DFT results

Within DFT-PBEsol, tetragonal SrSnZr$_2$O$_6$ (P4/mmm) (at a pressure of 4 GPa) is found to have a lattice constant a of 4.099 Å, a unit-cell edge length c of 8.206 Å, a mass density of 5.837 g cm⁻³, a mean distance to the closest neighbouring atom of 2.217 Å and a mean Sr-site bond distance (CN = 12) of 2.877 Å.